compound, functional, remark, Si-I bond length in the transition state (breaking bond) [angstrom], "abs(ν_imag) at the TS, rigid slab [cm-1]", net atomic Bader charges summed over the adsorbate in the transition state [e], zero-point energy contribution to the forward activation barrier [eV]
SiClI₃_ads → SiClI₂_ads + I_ads on silicon-terminated TaSi₂(101̄2), rev-vdW-DF2, -, 2.77, 25, -0.29, -0.01
the reaction SiI* → I* + Si* on Si-terminated PtSi(011) (axes b < a < c), rev-vdW-DF2, -, 2.63, 24, 0.30, -0.01
the reaction SiF2I* → SiF2* + I* on Co/Si-terminated CoSi(100), rev-vdW-DF2, -, 4.44, 30, -0.12, -0.01
the reaction SiI3CH3* → SiI2CH3* + I* on Si-terminated tetragonal WSi2(112), rev-vdW-DF2, -, 2.78, 70, -0.31, -0.04
SiI₃* → SiI₂* + I* on Si-terminated TiSi(210) (b < c < a), rev-vdW-DF2, further bonds break past the saddle, 3.28, 19, -0.78, 0.00
formation of SiI₂* and I* from adsorbed SiI₃ on (010)-oriented ScSi with Sc/Si surface termination (Miller indices for c < a < b), rev-vdW-DF2, the saddle is mainly another motion than the bond's breaking; a reactant or product has no intact minimum; further bonds break past the saddle, 2.69, 51, -1.18, -0.01